| crystal | symmetry | case | theory | remark | result | experimental value |
|---|---|---|---|---|---|---|
| monoclinic ordered Hf0.5Ti0.5F4 | P2, No. 3 | - | PBE+D3(BJ) | - | density 4.287 g cm⁻³; mean nearest-neighbour distance 1.880 Å; lattice constant a 5.081 Å; b 6.000 Å; cell parameter along the c axis 5.107 Å; conventional unit cell angle β 109.7 degrees | - |
| trigonal HfW2N3 | P-3m1, No. 164 | - | DFT-PBE | - | density 15.17 g cm⁻³; mean nearest-neighbour distance 2.184 Å; lattice constant a 3.079 Å; cell parameter along the c axis 7.842 Å; avg. NN distance at the W site (6 neighbors) 2.210 Å | - |
| NiAs-type CrAs | P63/mmc | - | DFT-PBEsol | - | density 6.880 g cm⁻³; mean nearest-neighbour distance 2.485 Å; lattice constant a 3.580 Å; cell parameter along the c axis 5.520 Å; avg. NN distance at the Cr site (8 neighbors) 2.554 Å | CrAs (B31 (MnP type), Pnma): density 6.81 g/cm³ |
| KBiTi2O6 | C2/m | - | DFT-PBE | - | density 4.372 g cm⁻³; mean nearest-neighbour distance 1.987 Å; lattice constant a 11.43 Å; b 5.464 Å; cell parameter along the c axis 5.783 Å; conventional unit cell angle β 112.3 degrees | K0.5Bi0.5TiO3 (alloy, tetragonal, P4mm): density 5.77 g/cm³ (ceramic, 298 K, X-ray density, powder XRD Rietveld) |
| hexagonal ordered VS1.5Se0.5 | P-6m2, No. 187 | P-6m2 site ordering, fraction of unlike pairs = 15% | PBE+D3(BJ) | - | density 4.506 g cm⁻³; mean nearest-neighbour distance 2.373 Å; lattice constant a 3.173 Å; cell parameter along the c axis 23.41 Å | - |
| ZrGe2SiO8 | P3 | - | DFT-PBEsol | - | density 2.802 g cm⁻³; mean nearest-neighbour distance 1.707 Å; lattice constant a 5.319 Å; cell parameter along the c axis 9.495 Å; avg. NN distance at the Zr site (4 neighbors) 1.949 Å | - |
| cubic ordered Ge0.5Si0.5O2 | F-43m, No. 216 | - | DFT-PBEsol | - | density 2.421 g cm⁻³; mean nearest-neighbour distance 1.625 Å; lattice constant a 7.674 Å; avg. NN distance at the Ge site (4 neighbors) 1.716 Å | - |
| Mg3B2S6 | Pnnm | - | DFT-PBE | - | density 2.332 g cm⁻³; mean nearest-neighbour distance 2.035 Å; lattice constant a 5.648 Å; b 6.821 Å; cell parameter along the c axis 10.60 Å; first-shell ⟨d⟩ at the S site 1.835 Å | - |
| tetragonal PbHg3SeTe3 | P4/mmm, No. 123 | - | DFT-PBEsol | - | density 9.560 g cm⁻³; mean nearest-neighbour distance 2.970 Å; lattice constant a 6.096 Å; cell parameter along the c axis 5.940 Å; avg. NN distance at the Pb site (6 neighbors) 3.022 Å | - |
| Lu | P63/mmc | - | DFT-PBEsol | - | density 10.43 g cm⁻³; mean nearest-neighbour distance 3.346 Å; lattice constant a 3.463 Å; cell parameter along the c axis 5.366 Å; avg. NN distance at the Lu site (12 neighbors) 3.404 Å | density 9.84 g/cm³ (hcp), a = 3.505, c = 5.553 Å (hexagonal) |
| tetragonal LaYGa2O6 | P4/mmm, No. 123 | - | DFT-PBE | - | density 6.603 g cm⁻³; mean nearest-neighbour distance 2.096 Å; lattice constant a 5.486 Å; cell parameter along the c axis 3.871 Å; avg. NN distance at the Ga site (6 neighbors) 1.938 Å | - |
| monoclinic ordered Cd0.5Zn0.5O | Cm, No. 8 | P1 site ordering, fraction of unlike pairs = 54% | DFT-r2SCAN | - | density 6.215 g cm⁻³; mean nearest-neighbour distance 2.038 Å; lattice constant a 11.00 Å; b 6.835 Å; cell parameter along the c axis 8.100 Å; conventional unit cell angle β 132.6 degrees | - |
| monoclinic KRuHf2O6 | C2/m, No. 12 | - | DFT-PBE | - | density 6.440 g cm⁻³; mean nearest-neighbour distance 2.068 Å; lattice constant a 11.26 Å; b 5.698 Å; cell parameter along the c axis 5.367 Å; conventional unit cell angle β 117.3 degrees | - |
| orthorhombic Ca2TiSnO6 | Pmm2, No. 25 | - | DFT-PBEsol | - | density 4.544 g cm⁻³; mean nearest-neighbour distance 2.007 Å; lattice constant a 3.914 Å; b 7.788 Å; cell parameter along the c axis 4.109 Å; avg. NN distance at the Ca site (12 neighbors) 2.823 Å | - |
| antifluorite Mg2Ge | - | - | DFT-r2SCAN | - | density 3.137 g cm⁻³; mean nearest-neighbour distance 2.752 Å; lattice constant a 6.355 Å; avg. NN distance at the Ge site (8 neighbors) 2.752 Å | density 3.09 g/cm³ (298 K), a = 6.38 Å (300 K) |
| trigonal Ga2CO | P3m1, No. 156 | - | DFT-PBEsol | - | density 5.639 g cm⁻³; mean nearest-neighbour distance 1.969 Å; lattice constant a 3.301 Å; cell parameter along the c axis 5.224 Å; avg. NN distance at the Ga site (4 neighbors) 2.006 Å | - |
| trigonal Zr2GeSiO8 | P3, No. 143 | - | DFT-PBEsol | - | density 2.372 g cm⁻³; mean nearest-neighbour distance 1.728 Å; lattice constant a 5.861 Å; cell parameter along the c axis 9.675 Å; avg. NN distance at the Zr site (4 neighbors) 1.944 Å | - |
| Al2Ni | P-3m1 | - | DFT-PBEsol | - | density 4.614 g cm⁻³; mean nearest-neighbour distance 2.453 Å; lattice constant a 2.781 Å; cell parameter along the c axis 6.053 Å; avg. NN distance at the Al site (12 neighbors) 2.714 Å | - |
| orthorhombic Na4Cr4PAs3 | Pmm2, No. 25 | - | DFT-PBEsol | - | density 4.173 g cm⁻³; mean nearest-neighbour distance 2.596 Å; lattice constant a 4.039 Å; b 8.085 Å; cell parameter along the c axis 6.771 Å; avg. NN distance at the Cr site (8 neighbors) 2.630 Å | - |
| In4SeS3 | P-3m1 | P-3m1 order with 17% unlike pairs | r²SCAN+D3(BJ) | - | density 4.835 g cm⁻³; mean nearest-neighbour distance 2.552 Å; lattice constant a 3.908 Å; cell parameter along the c axis 32.95 Å | - |
| Ga3AsSb2 | P3m1 | - | DFT-PBEsol | doubtful | density 5.487 g cm⁻³ | - |
| MoWN2 | Pmm2 | - | DFT-PBEsol | - | density 12.75 g cm⁻³; mean nearest-neighbour distance 2.161 Å; lattice constant a 2.846 Å; b 2.854 Å; cell parameter along the c axis 4.933 Å; avg. NN distance at the Mo site (6 neighbors) 2.186 Å | - |
| orthorhombic Fe2PS5 | Imma, No. 74 | - | DFT-PBEsol | - | density 3.709 g cm⁻³; mean nearest-neighbour distance 2.153 Å; lattice constant a 6.195 Å; b 6.593 Å; cell parameter along the c axis 13.28 Å; first-shell ⟨d⟩ at the S site 2.202 Å | - |
| tetragonal SrPbNb2O6 | P4/mmm, No. 123 | - | DFT-PBEsol | - | density 7.328 g cm⁻³; mean nearest-neighbour distance 2.174 Å; lattice constant a 4.022 Å; cell parameter along the c axis 8.076 Å; avg. NN distance at the Nb site (6 neighbors) 2.014 Å | - |